Calculated properties

When rhombohedral Sn2TiSe6 (space group R-3) is calculated with HSE06+D3(BJ), the lowest q = 0 optical phonon frequency ν_opt (minus sign if imaginary) is -36.52 cm⁻¹.
When trigonal NiSe2 (space group P-3m1) (biaxially strained by +2.4% in the (0001) plane) is calculated with rVV10, the lowest q = 0 optical phonon frequency ν_opt (minus sign if imaginary) is 105.3 cm⁻¹.
When trigonal In2AlP2Sb (space group P3m1) is calculated with DFT-HSE06, the lowest q = 0 optical phonon frequency ν_opt (minus sign if imaginary) is 42.61 cm⁻¹.
When AgAl3As2Te2 (space group P-4m2) (-0.8% biaxial strain in the (100) plane) is calculated with DFT-PBEsol, the lowest q = 0 optical phonon frequency ν_opt (minus sign if imaginary) is 29.65 cm⁻¹.
We ran DFT-PBEsol on tetragonal CdZnSn2As4 (space group I-4) and found that its lowest q = 0 optical phonon frequency ν_opt (minus sign if imaginary) is 48.80 cm⁻¹.
We ran AM05 on WC-type NbN and found that its lowest q = 0 optical phonon frequency ν_opt (minus sign if imaginary) is 530.3 cm⁻¹.
When trigonal AlB5N6 (space group P3m1) (biaxially strained by +0.75% in the (0001) plane) is calculated with DFT-r2SCAN, the lowest q = 0 optical phonon frequency ν_opt (minus sign if imaginary) is 164.2 cm⁻¹, the isotropic average of the lattice thermal conductivity tensor at 300 K is 185.8 W/(m K), the κ_lat ⊥ c at 300 K is 237.2 W/(m K) and the mean κ_lat of the monoisotopic crystal at T = 300 K is 229.5 W/(m K).
We ran DFT-PBEsol on rhombohedral NaAgF6 (space group R-3) (+1% uniaxial deformation along [1-100]) and found that its lowest q = 0 optical phonon frequency ν_opt (minus sign if imaginary) is 74.74 cm⁻¹, its average high-frequency dielectric constant is 2.736 and its long-wavelength index of refraction (isotropic average) is 1.654.